Calculated properties

We ran hybrid DFT (HSE06) on GaSb(100) grown on cubic CdSe(100), fit 3 (remark: this method missed its lab check) and found that its E_c(film) - E_c(substrate) is 0.48 eV.
When CuAlTe2(110) grown on cubic CdSe(110) is calculated with hybrid DFT (HSE06) (remark: this method missed its lab check), the E_c(film) - E_c(substrate) is 1.76 eV.
When CuAlSe2(110) grown on ZnSe(110) is calculated with hybrid DFT (HSE06) (remark: this method missed its lab check), the E_c(film) - E_c(substrate) is 0.41 eV.
When AlAs(110) grown on cubic CdS(110) is calculated with r2SCAN+rVV10 with HSE06 band edges (remark: this method missed its lab check), the E_c(film) - E_c(substrate) is 0.79 eV.
When BeTe(110) grown on Ge(110) is calculated with r2SCAN+rVV10 with dielectric-dependent hybrid r2SCAN band edges (remark: this method missed its lab check), the E_c(film) - E_c(substrate) is 0.92 eV.
We ran r2SCAN+rVV10 with HSE06 band edges on GaAs(110) grown on CuInS2(110) (remark: this method missed its lab check) and found that its E_c(film) - E_c(substrate) is 0.71 eV.
We ran r2SCAN+rVV10 with HSE06 band edges on ZnTe(110) grown on cubic CdS(110) (remark: this method missed its lab check) and found that its E_c(film) - E_c(substrate) is 1.21 eV.
We ran r2SCAN+rVV10 with HSE06 band edges on GaP(110) grown on AlAs(110) (remark: this method missed its lab check) and found that its E_c(film) - E_c(substrate) is 0.26 eV.
When AlAs(110) grown on ZnSe(110) is calculated with r2SCAN+rVV10 with dielectric-dependent hybrid r2SCAN band edges (remark: this method missed its lab check), the E_c(film) - E_c(substrate) is 0.18 eV.
We ran r2SCAN+rVV10 on ZnTe(110) grown on CuInTe2(110) (remark: this method missed its lab check) and found that its E_c(film) - E_c(substrate) is 0.77 eV.
We ran r2SCAN+rVV10 with HSE06 band edges on F-43m ZnTe(110) on F-43m CdSe(110) (remark: this method missed its lab check) and found that its E_c(film) - E_c(substrate) is 1.47 eV. As measured, the interface of ZnTe with CdSe has a conduction band offset of 1.35 eV (ZnTe's edge is the higher, film).
We ran r2SCAN+rVV10 on InAs(110) grown on ZnTe(110) (remark: this method missed its lab check) and found that its E_c(film) - E_c(substrate) is -1.54 eV.
When GaAs(110) grown on Si(110) is calculated with hybrid DFT (HSE06) (remark: this method missed its lab check), the E_c(film) - E_c(substrate) is 0.31 eV. As measured, the interface of Si with GaAs has a conduction band offset of 0.19 eV (in size, (110) face, amorphous Si on GaAs(110), photoemission).
When F-43m GaAs(110) on F-43m ZnSe(110) is calculated with r2SCAN+rVV10 (remark: this method missed its lab check), the E_c(film) - E_c(substrate) is 0.01 eV. Measurements on the interface of GaAs with ZnSe find a conduction band offset of 0.113 eV (in size, internal photoemission).
We ran r2SCAN+rVV10 with HSE06 band edges on cubic CdS(110) grown on InP(110) (remark: this method missed its lab check) and found that its E_c(film) - E_c(substrate) is -0.14 eV. As measured, the interface of CdS with InP has a conduction band offset of 0.56 eV (InP's edge is the higher).
We ran r2SCAN+rVV10 with HSE06 band edges on cubic CdSe(100) grown on AlSb(100), fit 2 (remark: this method missed its lab check) and found that its E_c(film) - E_c(substrate) is -0.95 eV.
When monoclinic Ga2O3(100) grown on GaAs(110) is calculated with hybrid DFT (HSE06) (remark: this method missed its lab check), the E_c(film) - E_c(substrate) is 0.42 eV. As measured, the interface of GaAs with Ga2O3 has a conduction band offset of 0.8 eV (Ga2O3's edge is the higher, film, oxide grown by MBE, internal photoemission).
We ran r2SCAN+rVV10 on F-43m ZnSe(110) on I-42d CuGaSe2(110) (remark: this method missed its lab check) and found that its E_c(film) - E_c(substrate) is 0.25 eV.
We ran r2SCAN+rVV10 with HSE06 band edges on CuGaTe2(110) grown on CuInTe2(110) (remark: this method missed its lab check) and found that its E_c(film) - E_c(substrate) is 0.42 eV.
When CuAlTe2(110) grown on InAs(110) is calculated with r2SCAN+rVV10 with dielectric-dependent hybrid r2SCAN band edges (remark: this method missed its lab check), the E_c(film) - E_c(substrate) is 1.93 eV.
We ran r2SCAN+rVV10 on F-43m ZnS(110) on F-43m AlP(110) (remark: this method missed its lab check) and found that its E_c(film) - E_c(substrate) is 0.32 eV.
We ran r2SCAN+rVV10 on BeTe(110) grown on CuGaSe2(110) (remark: this method missed its lab check) and found that its E_c(film) - E_c(substrate) is 1.40 eV.
When AlSb(110) grown on ZnTe(110) is calculated with r2SCAN+rVV10 with HSE06 band edges (remark: this method missed its lab check), the E_c(film) - E_c(substrate) is -0.01 eV.
We ran r2SCAN+rVV10 with HSE06 band edges on Fd-3m Ge(110) on I-42d CuInSe2(110) (remark: this method missed its lab check) and found that its E_c(film) - E_c(substrate) is 0.67 eV. When the interface of Ge with CuInSe2 is measured, the conduction band offset is 0.25 eV (Ge's edge is the higher, amorphous Ge on fractured CuInSe2, staggered gaps, photoemission).
When F-43m InP(100) on F-43m GaAs(100), fit 2 is calculated with hybrid DFT (HSE06) (remark: this method missed its lab check), the E_c(film) - E_c(substrate) is -0.35 eV. Experimentally, the interface of InP with GaAs has a conduction band offset of 0.43 eV (in size).
We ran r2SCAN+rVV10 with HSE06 band edges on ZnSe(110) grown on Ge(110) (remark: this method missed its lab check) and found that its E_c(film) - E_c(substrate) is 0.12 eV. Measurements on the interface of Ge with ZnSe find a conduction band offset of 0.51 eV (ZnSe's edge is the higher, average of several measurements, amorphous and crystalline Ge, photoemission).
When CuGaTe2(110) grown on CuInSe2(110) is calculated with r2SCAN+rVV10 with dielectric-dependent hybrid r2SCAN band edges (remark: this method missed its lab check), the E_c(film) - E_c(substrate) is 0.93 eV.
When Na2S(111) grown on PbPo(111) is calculated with r2SCAN+rVV10 with HSE06 band edges, the E_c(film) - E_c(substrate) is 1.68 eV.
When F-43m InAs(110) on I-42d CuInTe2(110) is calculated with r2SCAN+rVV10 with dielectric-dependent hybrid r2SCAN band edges (remark: this method missed its lab check), the E_c(film) - E_c(substrate) is -0.81 eV.
When F-43m GaSb(100) on F-43m ZnTe(100), fit 2 is calculated with r2SCAN+rVV10 with dielectric-dependent hybrid r2SCAN band edges (remark: this method missed its lab check), the E_c(film) - E_c(substrate) is -1.10 eV. When the interface of GaSb with ZnTe is measured, the conduction band offset is 1.25 eV (ZnTe's edge is the higher, (110) face, crystalline ZnTe on GaSb(110), photoemission).
When I-42d CuInS2(110) on Fd-3m Si(110) is calculated with r2SCAN+rVV10 (remark: this method missed its lab check), the E_c(film) - E_c(substrate) is -0.57 eV.
When InP(100) grown on InAs(100), fit 4 is calculated with r2SCAN+rVV10 with HSE06 band edges (remark: this method missed its lab check), the E_c(film) - E_c(substrate) is 0.71 eV. Measurements on the interface of InP with InAs find a conduction band offset of 0.5 eV (InP's edge is the higher).